[r2SCAN] InGaZnO4 (amorphous), Ga atom (bonded to 4 O; 3.57 Å from the defect) at an O vacancy holding two H (charge +2; as one H on metal and a hydroxyl; the missing O was bonded to 3 In and 1 Zn; nearest metals In at 1.8 Å, Zn at 2.0 Å, In at 2.4 Å, In at 2.6 Å and Ga at 3.5 Å) (remark: not checked against measurements; a learned potential made the glass; includes a lasting rearrangement of the glass; without the cell's charged background, about 0.2 eV higher per unit of positive charge; with the core hole its sign may differ): initial-state Ga 1s core-level shift (CLS) from the mean Ga binding energy in the defect-free film = -0.47 eV, initial-state chemical shift of the Ga 1s XPS binding energy from the same atom's defect-free value = -0.05 eV